We ran r²SCAN on Ta4WMn5 (space group P4/mmm, #123) (remark: metallic, and in good metals electrons carry most of the heat) and found that its ratio of bulk to shear moduli (K/G) is 2.00, its longitudinal speed of sound is 5.60 km/s, its shear wave velocity is 3.07 km/s, its Debye sound velocity v_D is 3.42 km/s, its Debye characteristic temperature is 423 K and its minimum lattice thermal conductivity κ_min is 1.1 W/m-K.
When V8Ga (space group I4/mmm) is calculated with r²SCAN (remark: metallic, and in good metals electrons carry most of the heat), the ratio of bulk to shear moduli (K/G) is 3.06, the longitudinal speed of sound is 5.81 km/s, the shear wave velocity is 2.77 km/s, the Debye sound velocity v_D is 3.12 km/s, the Debye characteristic temperature is 389 K and the minimum lattice thermal conductivity κ_min is 1.1 W/m-K.
When Bi2Se3 (R-3m) is measured, the Debye temperature is 180 K. When Bi2Se3 (space group P-3m1, #164) is calculated with r²SCAN+rVV10, the ratio of bulk to shear moduli (K/G) is 2.05, the longitudinal speed of sound is 2.73 km/s, the shear wave velocity is 1.48 km/s, the Debye sound velocity v_D is 1.66 km/s, the Debye characteristic temperature is 159 K and the minimum lattice thermal conductivity κ_min is 0.33 W/m-K.
We ran r²SCAN on NbCoRhZn (space group F-43m, #216) (remark: metallic, and in good metals electrons carry most of the heat) and found that its ratio of bulk to shear moduli (K/G) is 2.78, its longitudinal speed of sound is 5.58 km/s, its shear wave velocity is 2.75 km/s, its Debye sound velocity v_D is 3.09 km/s, its Debye characteristic temperature is 382 K and its minimum lattice thermal conductivity κ_min is 1.1 W/m-K.
We ran r²SCAN+U on Ca3Fe2TiO8 (space group P21, #4) and found that its ratio of bulk to shear moduli (K/G) is 2.19, its longitudinal speed of sound is 7.80 km/s, its shear wave velocity is 4.16 km/s, its Debye sound velocity v_D is 4.65 km/s, its Debye characteristic temperature is 604 K and its minimum lattice thermal conductivity κ_min is 1.7 W/m-K.
When BaY2Si3O10 (space group P21/m, #11) is calculated with r²SCAN, the ratio of bulk to shear moduli (K/G) is 2.40, the longitudinal speed of sound is 6.02 km/s, the shear wave velocity is 3.12 km/s, the Debye sound velocity v_D is 3.49 km/s, the Debye characteristic temperature is 435 K and the minimum lattice thermal conductivity κ_min is 1.2 W/m-K.
We ran r²SCAN on SrCa5Mg2 (space group Immm) (remark: metallic, and in good metals electrons carry most of the heat) and found that its ratio of bulk to shear moduli (K/G) is 2.05, its longitudinal speed of sound is 4.19 km/s, its shear wave velocity is 2.28 km/s, its Debye sound velocity v_D is 2.54 km/s, its Debye characteristic temperature is 222 K and its minimum lattice thermal conductivity κ_min is 0.42 W/m-K.
When Zr5TiIn3 (space group P63/mcm, #193) is calculated with r²SCAN (remark: metallic, and in good metals electrons carry most of the heat), the ratio of bulk to shear moduli (K/G) is 2.01, the longitudinal speed of sound is 4.90 km/s, the shear wave velocity is 2.68 km/s, the Debye sound velocity v_D is 2.99 km/s, the Debye characteristic temperature is 318 K and the minimum lattice thermal conductivity κ_min is 0.73 W/m-K.
We ran r²SCAN on Co3InSn2 (space group P6/mmm, #191) (remark: metallic, and in good metals electrons carry most of the heat) and found that its ratio of bulk to shear moduli (K/G) is 1.67, its longitudinal speed of sound is 4.81 km/s, its shear wave velocity is 2.77 km/s, its Debye sound velocity v_D is 3.08 km/s, its Debye characteristic temperature is 356 K and its minimum lattice thermal conductivity κ_min is 0.87 W/m-K.
When GdCrO3 (space group Pnma) is calculated with r²SCAN+U, the ratio of bulk to shear moduli (K/G) is 1.98, the longitudinal speed of sound is 6.66 km/s, the shear wave velocity is 3.66 km/s, the Debye sound velocity v_D is 4.08 km/s, the Debye characteristic temperature is 543 K and the minimum lattice thermal conductivity κ_min is 1.6 W/m-K.
When LaZrTe3 (space group C2/m, #12) is calculated with r²SCAN+rVV10 (remark: metallic, and in good metals electrons carry most of the heat), the ratio of bulk to shear moduli (K/G) is 1.68, the longitudinal speed of sound is 3.65 km/s, the shear wave velocity is 2.10 km/s, the Debye sound velocity v_D is 2.34 km/s, the Debye characteristic temperature is 221 K and the minimum lattice thermal conductivity κ_min is 0.44 W/m-K.
When Ca3Mg3Zn2 (space group P-62m, #189) is calculated with r²SCAN (remark: metallic, and in good metals electrons carry most of the heat), the ratio of bulk to shear moduli (K/G) is 2.42, the longitudinal speed of sound is 4.49 km/s, the shear wave velocity is 2.32 km/s, the Debye sound velocity v_D is 2.59 km/s, the Debye characteristic temperature is 258 K and the minimum lattice thermal conductivity κ_min is 0.57 W/m-K.